Simulation summary

Q: What does LDA give for MnP-type ruthenium monoarsenide?
A: The D(E) averaged from about 0.2 eV below to about 0.2 eV above EF is 0.746 states/eV per atom.